{"formula": "HfSe2", "sg": "P4_2/nmc", "xc": "DFT (LDA)", "lowest zone-centre optic mode frequency (negative when imaginary) [cm⁻¹]": -43.97}
{"formula": "γ-HZr", "case": "under 3 GPa pressure", "xc": "PET-OMat-S (machine-learned potential)", "lowest zone-centre optic mode frequency (negative when imaginary) [cm⁻¹]": 157.7}
{"formula": "1T-HfS2", "sg": "P-3m1", "case": "+1% biaxial strain in the (0001) plane, other dimensions held", "xc": "DFT (LDA)", "lowest zone-centre optic mode frequency (negative when imaginary) [cm⁻¹]": 152.3}
{"formula": "chalcopyrite AgAlTe2", "case": "(001) in-plane biaxial strain of +0.75%", "xc": "DFT-PBE", "lowest zone-centre optic mode frequency (negative when imaginary) [cm⁻¹]": 31.20}
{"formula": "N8Sn5Ti", "sg": "F-43m", "xc": "PET-OMAD-S (machine-learned potential)", "lowest zone-centre optic mode frequency (negative when imaginary) [cm⁻¹]": 98.59}
{"formula": "Hf2MgO6Zn", "sg": "R3", "xc": "DFT-PBEsol", "lowest zone-centre optic mode frequency (negative when imaginary) [cm⁻¹]": 113.7}
{"formula": "AlAs5Ga5P", "sg": "Pm", "xc": "PET-OMat-S (machine-learned potential)", "lowest zone-centre optic mode frequency (negative when imaginary) [cm⁻¹]": 53.80}
{"formula": "4H-CSi", "sg": "P6_3mc", "xc": "non-SCC DFTB (tight binding)", "lowest zone-centre optic mode frequency (negative when imaginary) [cm⁻¹]": 202.7}
{"formula": "AlCa2NbO6", "sg": "P4/mmm", "xc": "MACE-MPA-0 (machine-learned potential)", "lowest zone-centre optic mode frequency (negative when imaginary) [cm⁻¹]": -72.21}
{"formula": "hcp Li", "sg": "P63/mmc", "case": "+3.6% biaxial strain in the (11-20) plane", "xc": "MEAM (force field)", "lowest zone-centre optic mode frequency (negative when imaginary) [cm⁻¹]": 101.0}
{"formula": "BrCsGeI2", "sg": "Pmmm", "xc": "PET-OMAD-S (machine-learned potential)", "lowest zone-centre optic mode frequency (negative when imaginary) [cm⁻¹]": -88.89}
{"formula": "Hf3TiO8", "sg": "I-42m", "xc": "DFT-PBE", "lowest zone-centre optic mode frequency (negative when imaginary) [cm⁻¹]": 52.33, "average electronic part of the relative permittivity": 5.363, "polarization-averaged long-wavelength refractive index": 2.316, "n_e − n_o": -0.147}